1. ZnInGaO₄ [R3m, No. 160], Hf_Ga, ordered model, charge +1, no free-carrier scattering, 1e20 defects/cm³: r2SCAN + T-matrix and Boltzmann transport (remark: this method missed its lab check on dopants that give free carriers; the defect's scattering is probably a little low; the real, disordered material conducts heat much less well) lattice thermal conductivity at 300 K (along c) 15.4 W/(m K)